DFT results

formula & space group & functional & remark & mean atomic volume [Å³/atom] \\
\hline
CoNiSi₂As₂ & R3m & PET-OMat-S (machine-learned potential) & doubtful: it relaxed to a cell whose proportions differ from the given one's by over 8% & 14.9 \\
SnGeSb₄Te₈ & Cm & PET-MAD-S 1.6+D3(BJ) (machine-learned potential) & - & 31.9 \\